First-principles data

At the DFT (r2SCAN) level, ordered Cs2Ba0.5Ca0.5H4 in P4/nmm, No. 129 shows a density of 3.41 g/cm³, an energy above competing phases of 26 meV/atom and a cohesive energy of 2.23 eV/atom.

At the DFT (r2SCAN) level, the (11-21) surface of Ba2SrMgTa2O9 in P3m1 shows a surface energy of 1.24 J/m².

At the DFT (r2SCAN) level, a TaMoN2(01-11) slab in P3m1, No. 156 shows a surface energy of 2.72 J/m².

According to DFT (r2SCAN), Ti2ZnBi3 in P-4m2, No. 115 has a bulk modulus of 76 GPa.

At the DFT (r2SCAN) level, NiZnAs in P-43m, No. 215 shows a density of 7.66 g/cm³, an energy above competing phases of 16 meV/atom, a cohesive energy of 3.25 eV/atom and a states at Fermi level of 0.40 per eV per atom.

At the r2SCAN+rVV10 level, AsSeF in P21/c, No. 14 shows a density of 4.61 g/cm³, an energy above competing phases of 86 meV/atom and a cohesive energy of 3.23 eV/atom.

At the DFT (r2SCAN) level, LiGdCu8Cd2Sn4Se4S12 in Pm, No. 6 shows a volume of 21.7 Å³ per atom.

According to DFT (r2SCAN), BeZnP4 in P41, No. 76 has a density of 3.05 g/cm³, an energy above competing phases of 28 meV/atom and a cohesive energy of 3.48 eV/atom.

At the DFT (r2SCAN) level, the (013) surface of CrRe2N2 in Pbcm shows a surface energy of 2.47 J/m².

According to DFT (r2SCAN), MoTc2Si in Fm-3m, No. 225 has a magnetic moment of 0.00 μB per atom.

According to G0W0 with spin-orbit coupling, As4S4 in C2/c, No. 15 has a calculated band gap of 2.88 eV. Experiment gives As4S4 (realgar, P21/c) a band gap of 2.5 eV.

According to hybrid DFT (HSE06), K3GaWN4 in Pnna, No. 52 has a calculated least direct gap of 2.97 eV.

According to DFT (r2SCAN), Hf2Co3Be in R-3m, No. 166 has a formation energy of -0.26 eV per atom.

At the band alignment in G0W0 (on r2SCAN's bands) level, a HfRe2N6(010) slab in C2/c, No. 15 (remark: a learned potential puts a cut that couldn't be used 0.29 J/m² lower) shows an ionisation energy by G0W0 of 8.01 eV and an electron affinity by G0W0 of 6.14 eV.

At the DFT (r2SCAN) level, tetragonal perovskite SrHfO3 shows a volume of 13.7 Å³ per atom.

At the DFT (r2SCAN) level, Zn2(NH2)F3 in Pmn21, No. 31 shows a volume of 11.3 Å³ per atom.

According to DFT (r2SCAN), a Pd6AuAl(112) slab in P4/mmm, No. 123 (remark: on (112), nearest to Al and Pd) has a barrier to splitting adsorbed H2O in r2SCAN of 0.50 eV, a barrier to splitting gaseous H2O in r2SCAN of 0.03 eV, an energy of H2O's fragments side by side in r2SCAN of -0.94 eV and a transition-state energy for splitting H2O in r2SCAN of 0.03 eV.

According to HSE06+D3, CuBSe2 in Pna21, No. 33 has a calculated least direct gap of 2.90 eV, a calculated band gap with spin-orbit coupling of 2.62 eV, a density of 5.89 g/cm³ and an energy above competing phases of -32 meV/atom.

At the r2SCAN+D4 level, SiS2 in P21/c, No. 14 shows a density of 2.21 g/cm³ and an energy above competing phases of -457 meV/atom. Experimentally, SiS2 (orthorhombic, Ibam) has a density of 2.04 g/cm³.

At the DFT (r2SCAN) level, Cs2Zr9Ru12Al5Sb2 in P-4m2 shows a volume of 19.9 Å³ per atom.

According to HSE06+D3, BaGeP2 in I-42d, No. 122 has a formation energy of -0.72 eV per atom.

At the HSE06 with spin-orbit coupling where it matters, at 300 K level, BaMgO2 in P3121, No. 152 shows a density-of-states mass of the electrons in HSE06 of 0.44 mₑ.

At the SCAN level, Ca2MgTiO5 in Ima2, No. 46 shows a volume of 12.4 Å³ per atom.

At the r2SCAN with independent particles and r2SCANh's gap, at long wavelengths level, MgUHf22O24N16 in Pm, No. 6 (gap: own, wavelength: 589, thickness: 500) shows a long-wave refractive index by independent particles of 2.21 and a long-wave birefringence by independent particles of 0.151.

According to r2SCAN+U, Ni5V2O8 in Immm, No. 71 has a formation energy of -1.59 eV per atom.

According to DFT (r2SCAN), L10 Ni2FeGa in I4/mmm has a largest atomic moment of 3.12 μB, a magnetisation of 1.06 T, a size of the spin polarisation at Fermi level of 71 % and a lead of parallel spins over the best other order of 12 meV per magnetic atom. Measurements on Ni2FeGa (orthorhombic martensite) find a saturation moment per atom of 0.792 μB (5 K).

According to r2SCAN+rVV10, a LiVO3·H2O(100) slab in P21/m, No. 11 has an ionization energy of 6.81 eV.

At the DFT (r2SCAN) level, Lu14RhHfW8O48 in P2, No. 3 shows a volume of 11.8 Å³ per atom.

According to DFT (r2SCAN), TiTaCN in P4/mmm, No. 123 has a shear modulus of 216 GPa and a Young's modulus of 528 GPa.

According to DFT (r2SCAN), a LuUO4(112) slab in I41/amd, No. 141 has an ionization energy of 4.47 eV.

According to DFT-PBEsol, ThNiCu in Pnma, No. 62 has a bulk modulus of 117 GPa.

At the r2SCAN+U level, La3Fe2CrO9 in I212121, No. 24 shows a magnetic moment of 0.00 μB per atom.